1. Y2AlB2 (space group Cmmm, orthorhombic): r2SCAN single-crystal elastic constant C11 252 GPa, single-crystal elastic constant C12 65.1 GPa, single-crystal elastic constant C13 52.8 GPa, single-crystal elastic constant C22 106 GPa, single-crystal elastic constant C23 84.3 GPa, single-crystal elastic constant C33 182 GPa
2. Sr3IrGe3 (space group Cmcm, orthorhombic): r2SCAN real dielectric function ε_1(633 nm) 5.2, ε″(633 nm) 15
3. Li3Ca2IrO6 (space group C2/m, monoclinic): r2SCAN electron density-of-states effective mass 7.5 mₑ, N_C (300 K) 5.2e+20 cm⁻³, energy difference from the first conduction band to the next with the same spin 0.02 eV, separation between E_c↑ and E_c↓ 2.43 eV, valence-band hole effective mass 14 mₑ, hole DOS effective mass 11 mₑ
4. NdAgPb (space group P6_3mc, hexagonal): r2SCAN wavelength of the reflectance dip 450 nm, R at the reflectance dip 47 %
5. La3Pt4Si2 (space group C2/m, monoclinic): r2SCAN unscreened free-electron (Drude) plasma energy 3.07 eV, minimum unscreened ħω_p over polarizations 2.26 eV, first (lowest) plasmon energy 13.56 eV, negative of the ratio of the real to the imaginary part of the permittivity at 633 nm 0.40, α_s (opaque sample) 43 %, T_lum (film thickness 10 nm) 40 %
6. La2ScRh4Sn3 (space group P-4m2, tetragonal): r2SCAN Rh 4d orbital occupancy per atom 8.5, occupied Rh 4d band centre relative to E_F -2.42 eV, Sn 5s orbital occupancy per atom 1.3, occupied Sn 5s band centre relative to E_F -7.98 eV, Sn 5p orbital occupancy per atom 2.7, occupied Sn 5p band centre relative to E_F -2.96 eV
7. Rb2CoPt2Se4 (space group C2/m): r2SCAN+rVV10 Co quadrupolar coupling constant C_Q (absolute value) 106 MHz, highest-frequency Co NQR line 22.3 MHz, EFG V_zz (Se) -12.3 ×10²¹ V/m², quadrupole asymmetry parameter for selenium 0.81
8. KNaMn2Cl6 (space group C2/c, monoclinic): r2SCAN+U+rVV10 electron effective mass 0.63 mₑ
9. Tl2HfI6 (space group R-3, rhombohedral): r2SCAN+rVV10 EFG V_zz (Tl) 4.46 ×10²¹ V/m², quadrupole asymmetry parameter for thallium 0.00, EFG V_zz (Hf) 1.18 ×10²¹ V/m², quadrupole asymmetry parameter for hafnium 0.00, Hf quadrupolar coupling constant C_Q (absolute value) 95.8 MHz, highest-frequency Hf NQR line 20.5 MHz
10. HfFe (space group Pm-3m, cubic): r2SCAN density of electronic states at ε_F 0.34 per eV per atom
11. YZr2Zn9 (space group R-3m): r2SCAN plasma frequency 3.89 eV, RMS Fermi velocity 4.77 ×10⁵ m/s, electrical resistivity times electron MFP 16.8 ×10⁻¹⁶ Ω m², ħω_p,min 3.88 eV, maximum Drude plasma frequency 3.89 eV, ρ_0λ along the best axis 16.8 ×10⁻¹⁶ Ω m²
12. CsCdCmSe3 (space group Cmcm, orthorhombic): r2SCAN+rVV10 mean Bader atomic volume of cesium 38.3 Å³, mean Bader atomic volume of cadmium 20.1 Å³, Bader basin volume averaged over Cm sites 20.5 Å³, mean Bader atomic volume of selenium 37.4 Å³
13. Ag7Au3Zn (space group P3m1): r2SCAN resistivity–mean free path product along the worst axis 16.5 ×10⁻¹⁶ Ω m²
14. Hf4ON (space group P2_1/c, monoclinic): r2SCAN (remark: metallic, and in good metals electrons carry most of the heat) bulk-to-shear modulus ratio 1.60, longitudinal wave velocity 5.05 km/s, shear-wave speed c_s 2.95 km/s, average elastic wave velocity v_m 3.27 km/s, T_D 392 K, minimum lattice thermal conductivity κ_min 0.99 W/m·K
15. RuHBr4 (space group C2/c, monoclinic): r2SCAN+rVV10 net magnetic moment μ 0.00 Bohr magnetons per atom
16. Fe2ZnGa (space group P4/mmm, tetragonal): r2SCAN EFG V_zz (Fe) 3.98 ×10²¹ V/m², quadrupole asymmetry parameter for iron 0.31, EFG V_zz (Zn) -3.85 ×10²¹ V/m², quadrupole asymmetry parameter for zinc 0.00, Zn quadrupolar coupling constant C_Q (absolute value) 11.3 MHz, highest-frequency Zn NQR line 3.40 MHz